Simulation summary

MACE-MPA-0 (machine-learned potential) run on Zn3Mg2O5 [R3m, No. 160] finished: polycrystalline shear modulus in the Voigt-Reuss-Hill approximation = 44.75 GPa, VRH-averaged elastic modulus E = 119.9 GPa, elastic stiffness coefficient c11 = 202.3 GPa, elastic stiffness coefficient c12 = 93.26 GPa, elastic stiffness coefficient c13 = 77.33 GPa, elastic stiffness coefficient c33 = 219.6 GPa
r2SCAN meta-GGA run on Rh3Hf(111) slab [Pm-3m, No. 221], thickness t = 4.5 Å (remark: doubtful: it includes the strain energy of another functional's geometry) finished: surface formation energy = 2.2 J/m2